DFT results

Task: estimate the r2SCAN-L result for the neutral point defect Pd<sub>Au</sub> (next to 5 Au and 5 Zr) in Zr<sub>2</sub>PdAu<sub>3</sub> (P4mm, #99) (simulation box of 24 atoms).
Answer: density of states within about 0.4 eV of the Fermi energy 0.439 states/eV per atom

Task: estimate the LDA result for Pt<sub>7</sub>ZnCu (P312, #149).
Answer: density of states within about 0.4 eV of the Fermi energy 0.868 states/eV per atom